Calculated properties

LAK on r2SCAN geometries gives an O atom (bonded to 2 In and 2 Ga at 1.86 to 2.42 Å) in amorphous InGaZnO4 of low density (5.24 g/cm³) (defect-free, quenched sample 2) (remark: such values missed their lab check; a learned potential made the glass; the sign means little, as η is near 1) a ¹⁷O quadrupolar coupling constant C_Q of -2.52 MHz.